{"formula": "Li3Ni4Ge2", "sg": "P-3m1", "case": "element: Li", "xc": "DFT (r2SCAN)", "binding energy of the loosest Li atom [eV]": 0.64, "voltage for the loosest Li atom [V]": 0.64, "volume that the loosest Li atom takes up [Å³]": 1.0}